Computed values

VCo$_3$Al$_2$ [#123], under uniaxial strain of +1.2% in the [001] direction / PET-OMat-S (machine-learned potential) / strain energy: 0.690 meV per atom / σ (uniaxial, tension positive): 1.422 GPa
BeCu2SnTe4 [I-4], -2.4% uniaxial strain along [100] / r²SCAN / lowest ω$_{opt}$(Γ) (< 0 if imaginary): 58.99 cm-1